- Sc,V-codoped polar orthorhombic HfO₂ (Pca2₁) with 6.25% Sc and 6.25% V on the cation sites, fully relaxed (zero stress), one Hf₂₈Sc₂V₂O₆₄ SQS realization, single ferroelectric domain, Voigt axes 1 ∥ long lattice vector and 3 ∥ P counted from fluorite: DFT-LDA (remark: not checked against measurements) elastic constant C44 88 GPa, elastic constant C55 88 GPa, elastic constant C66 132 GPa
- Sr-doped polar orthorhombic (Pca2_1) Hf₀.₅Zr₀.₅O₂ with Sr on 3.12% of cation sites, compensating vacancies on 1.56% and uncompensated vacancies on 1.56% of the O sites, fully relaxed (zero stress), one Zr₁₆Hf₁₅SrO₆₂ SQS realization, single ferroelectric domain, Voigt axes 1 ∥ long lattice vector and 3 ∥ P counted from fluorite: r2SCAN+rVV10 (remark: not checked against measurements) elastic constant C44 85 GPa, elastic constant C55 81 GPa, elastic constant C66 118 GPa
- Y,V-codoped polar orthorhombic ZrO₂ (Pca2₁) with 6.25% Y and 6.25% V on the cation sites, fully relaxed (zero stress), one Zr₂₈Y₂V₂O₆₄ SQS realization, single ferroelectric domain, Voigt axes 1 ∥ long lattice vector and 3 ∥ P counted from fluorite: HSE (remark: not checked against measurements; the polar phase is strongly distorted) elastic constant C44 61 GPa, elastic constant C55 22 GPa, elastic constant C66 65 GPa
- polar orthorhombic (Pca21) Hf0.5Zr0.5O2 with Ti on 12.5% of the cation sites, (001) film at -2% biaxial strain, one quasi-random Hf14Zr14Ti4O64 cell, single domain, axis 1 the long one and 3 along the polarization as counted from fluorite: DFT-LDA (remark: not checked against measurements) elastic constant C44 90 GPa, elastic constant C55 103 GPa, elastic constant C66 152 GPa